Within RPBE ΔSCF on r2SCAN+rVV10 geometries, a Ru atom (in C5H5Ru; bonded to 5 C, and to 3 Ir of the surface) of the adsorbed product of the step RuCp2 → Ru(C5H5)* + C5H5* on bare Ir(111) surface (coverage 0.98 per nm²) (remark: its lab check passed, but had no case like this; its calibration, in a metal, may not carry over; the product may have lower forms; less sure for a transition metal in a compound) is found to have a Ru 3d5/2 core-level binding energy relative to EF (calibrated against one experimental peak) of 279.70 eV.
Within r2SCAN ΔSCF on r2SCAN+rVV10 geometries, a surface Ru atom (bonded to 9 Ru, and to N of the adsorbate; 0.1 Å above the adsorbate-free surface's top heavy atom) beside intact adsorbed NH3 on bare Ru(0001) (coverage 0.99 per nm²) is found to have a Ru 3d5/2 core-level binding energy relative to EF (calibrated against one experimental peak) of 279.84 eV, a Ru 3d5/2 core-level shift with respect to the substrate line of -0.15 eV, a Ru 3d5/2 XPS shift due to initial-state effects, measured from the substrate's own peak of -0.13 eV and a relaxation contribution to the Ru 3d5/2 chemical shift with respect to the substrate peak of -0.02 eV.
Within PBEsol ΔSCF on r2SCAN+rVV10 geometries, a surface Ru atom (bonded to 6 Al and 4 Ru, and to Cl of the adsorbate; 0.1 Å above the adsorbate-free surface's top heavy atom) beside intact adsorbed SiH3Cl on clean RuAl(110) surface (coverage 1.00 per nm²) (remark: its lab check passed, but had no case like this; its calibration, in a metal, may not carry over; at best metastable, as a reacted form is lower) is found to have a Ru 3d5/2 core-level binding energy relative to EF (calibrated against one experimental peak) of 278.75 eV.
A Ru atom (bonded to 6 C, and to 4 Mo of the surface) of intact adsorbed Ru(EtCp)2 on bare Mo(110) surface (coverage 0.89 per nm²) was studied in PBEsol ΔSCF on r2SCAN+rVV10 geometries (remark: its lab check passed, but had no case like this; partly dissociated, with a bond stretched by over 18%; its calibration, in a metal, may not carry over; less sure for a transition metal in a compound), where its Ru 3d5/2 core-level binding energy relative to EF (calibrated against one experimental peak) equals 279.62 eV.